Compound, Space group, System, Theory, Remark, Result
Zr2Hf2S5Te3, "P1, #1", "neutral missing tellurium atom (site 3 of 3), 24-atom cell", rev-vdW-DF2, -, density of states within about 0.4 eV of the Fermi level 0.302 states/eV per atom
PdAu7, Fm-3m, -, r2SCAN+SOC, -, density of states within about 0.4 eV of the Fermi level 0.273 states/eV per atom
Ti3Pt4Si4, C2/m, -, optPBE-vdW, -, density of states within about 0.4 eV of the Fermi level 0.551 states/eV per atom
AuAg2 intermetallic, "Immm, #71", "palladium at the gold position, 1 in 9", HSE06, doubtful, density of states within about 0.4 eV of the Fermi level 0.219 states/eV per atom
MgLa3In12 intermetallic, "P4/mmm, #123", "neutral missing indium atom (site 4 of 5), 32-atom cell", N12, -, density of states within about 0.4 eV of the Fermi level 0.569 states/eV per atom
Pb4Si4Ge5C3, Imm2, -, vdW-DF2, doubtful: it relaxed to a cell whose proportions differ from the given one's by over 8%, density of states within about 0.4 eV of the Fermi level 0.435 states/eV per atom
IrSrBN, "P4/nmm, #129", -, HISS, -, density of states within about 0.4 eV of the Fermi level 0.264 states/eV per atom
Mn4FeGe3, P-31m, "neutral Mn interstitial, 32-atom cell", AM05, -, density of states within about 0.4 eV of the Fermi level 0.780 states/eV per atom; spin polarisation near the Fermi level -11.10 %; net spin moment of the cell 51.42 μB; largest spin moment on one atom 3.077 μB
yttrium hafnium nitride (YHf5N6), "C2/m, #12", "neutral missing nitrogen atom (site 2 of 2), 36-atom cell", HSE06, -, density of states within about 0.4 eV of the Fermi level 0.258 states/eV per atom
HfTi2Ga2, P4/mbm, "Hg substituting for Ga, 25% Hg", OFR2, -, density of states within about 0.4 eV of the Fermi level 1.042 states/eV per atom
vanadium nickel germanide (VNi14Ge), "P4/mmm, #123", "neutral missing nickel atom (site 1 of 5), 32-atom cell", PBEsol, -, density of states within about 0.4 eV of the Fermi level 1.290 states/eV per atom; spin polarisation near the Fermi level -34.01 %; net spin moment of the cell 8.44 μB; largest spin moment on one atom 0.692 μB
cubic perovskite NbBaO3, "Pm-3m, #221", "cesium at the barium position, 1 in 8", r2SCAN+D3(BJ)-ATM+SOC, -, density of states within about 0.4 eV of the Fermi level 0.269 states/eV per atom
Cu2Al3, P-3m1, "Ir substituting for Al (11-fold site), 1 in 18", r2SCAN, -, density of states within about 0.4 eV of the Fermi level 0.216 states/eV per atom
RuPt4 intermetallic, "I4/m, #87", "neutral interstitial hydrogen, 30-atom cell", HSE06, -, density of states within about 0.4 eV of the Fermi level 0.875 states/eV per atom
Ni7PdGe2Si6, "Pm, #6", -, r2SCAN, -, density of states within about 0.4 eV of the Fermi level 0.285 states/eV per atom
calcium copper nickel silicide (Ca4Cu3NiSi8), "C2/m, #12", -, PBEsol, -, density of states within about 0.4 eV of the Fermi level 0.292 states/eV per atom; shear modulus (Hill average) 39.23 GPa; Young's modulus (Hill average) 101.0 GPa; highest zone-centre vibration of the computed cell 366.3 cm⁻¹; energy of mixing from CaNiSi2 and CaCuSi2 in the P63/mmc structure -4.193 meV/atom; Poisson's ratio (Hill average) 0.287